{"formula": "La₆P₄Si", "sg": "#63", "case": "(001) slab, top layer La, then P", "xc": "r²SCAN+rVV10", "WF [eV]": 2.6}
{"formula": "Fe₃GaGe₂", "sg": "#191", "case": "(0001) slab, top layer a half layer of Ge, then Fe₃Ga", "xc": "DFT-r2SCAN", "Ge surface-atom displacement along the outward normal, referenced to the slab center [Å]": -0.01}
{"formula": "BaCl₆Pt", "sg": "#15", "case": "Ba-site K (K(Ba))", "xc": "DD-RSH-CAM", "remark": "further charges may be stable", "(0/-) thermodynamic transition level above the valence band edge [eV]": 1.43, "(0/-) thermodynamic transition level below the conduction band edge [eV]": 3.21}
{"formula": "B₂CuO₁₆S₄", "sg": "#2", "case": "(110) slab, top layer O, then O, SO (out of SO₂), O (out of SO₂), O, B, S and 2 O", "xc": "DFT-r2SCAN", "local magnetic moment of the topmost Cu atoms [Bohr magnetons]": 0.69}
{"formula": "α-quartz GeO₂", "case": "P-Al pair (P(Ge)–Al(Ge))", "xc": "DFT-r2SCAN", "binding energy of the complex for (Al(Ge)-P(Ge))⁺ formed from Al(Ge)⁰ + P(Ge)⁺ (positive = bound) [eV]": 0.42, "binding energy of the complex for (Al(Ge)-P(Ge))⁰ formed from Al(Ge)⁻ + P(Ge)⁺ (positive = bound) [eV]": 1.03}
{"formula": "D03 AlCu₃", "case": "isolated Ag impurity", "xc": "DFT-r2SCAN", "remark": "it replaces Cu; with a chemical potential of -0.06 eV for the replaced atom", "solution energy referenced to the solute's elemental chemical potential [eV]": 0.56}
{"formula": "CuInMgTe₃", "sg": "#8", "case": "Mg antisite on the Cu site (Mg(Cu))", "xc": "r²SCAN+rVV10 with HSE06 band edges", "(+/0) thermodynamic transition level above the valence band edge [eV]": 1.40, "(+/0) thermodynamic transition level below the conduction band edge [eV]": 0.02}
{"formula": "In3GaP4", "sg": "P-43m", "case": "P on In's site, in the growth that favours it most", "xc": "r²SCAN with HSE06 band edges", "defect formation energy of the +2 charge state for EF at the valence band edge [eV]": -0.02, "defect formation energy of the +1 charge state for EF at the valence band edge [eV]": 0.93, "defect formation energy of the 0 charge state for EF at the valence band edge [eV]": 2.10, "defect formation energy of the -1 charge state for EF at the valence band edge [eV]": 3.68, "defect formation energy of the -2 charge state for EF at the valence band edge [eV]": 5.66}